First-principles data

wurtzite AlN [P63mc], B on Al's site next to interstitial H by HSE06 => transition level (+/-) above Ev 3.94 eV, transition level (+/-) below Ec 1.66 eV
(10-10) BaPtO3 surface [P63mc], Ba-terminated, with O beneath by r2SCAN => calculated band gap energy at the crystal face 2.23 eV
SrCa2O3 [P-3m1], Sr self-interstitial (Sr_{i}) by r²SCAN with HSE06 band edges => double donor level (2+/+) above Ev 4.87 eV, double donor level (2+/+) below Ec 0.13 eV, donor level (+/0) above Ev 4.97 eV, donor level (+/0) below Ec 0.03 eV
(101) Ti2Pt2GaBi surface [I-42d], terminated by a half layer of Pt, with TiBi beneath, from the bulk band edges by r2SCAN => ionization energy 4.45 eV
ZrGeTe3Se [Cmc21] by r²SCAN+rVV10 => calculated monolayer band gap 1.02 eV, calculated single-layer band gap including spin-orbit interaction 0.86 eV
(011) Sc2Te3 surface [Immm], Te-terminated, with Sc, Te and Sc beneath, from the bulk band edges by r²SCAN+rVV10 => CBM depth below vacuum 4.80 eV
sulvanite-type Cu3VTe4 [P-43m], N on Te's site, in the growth that favours it most by r²SCAN+rVV10 with HSE06 band edges => formation energy at the VBM for charge state 0 2.50 eV, formation energy at the VBM for charge state -1 2.57 eV
Rb3TiF7 [P4/mbm], (100) surface, ending in Rb over F, from the bulk band edges by r2SCAN => CBM depth below vacuum 2.72 eV
rhombohedral Bi2Te3 [R-3m], Sb on Te's site, site 6c at 0 0 0.21, in the growth that favours it most by r²SCAN+rVV10 with HSE06 band edges => E_form (EF at midgap) 0.29 eV
Si2N2O [Cmc21], O antisite on the N site neighboring an O antisite on the N site (O_{N}–O_{N}) by PBE0 (remark: the host may rearrange around O_N–O_N(0)) => complex binding energy (isolated defects minus complex) for O_{N}^{-} + O_{N}^{+} -> (O_{N}-O_{N})^{0} 1.98 eV
Y2S3 [Pnma], S self-interstitial (S_{i}), in the growth that favours it most by r²SCAN with HSE06 band edges (remark: further charges may be stable) => E_form (EF at midgap) 1.66 eV
MgSeO3 [Pnma], interstitial Mg by r²SCAN with HSE06 band edges (remark: further charges may be stable) => ZPL for capture of a valence-band hole (initial charge state +1) 2.87 eV, dFC (hole capture, initial charge state +1) 2.08 eV, avg. phonon energy (h⁺ capture at q = +1) 35 meV, HR factor S, lower limit (h⁺ capture, charge state +1) 60.3, classical barrier ΔEb for non-radiative hole capture in the +1 charge state 0.07 eV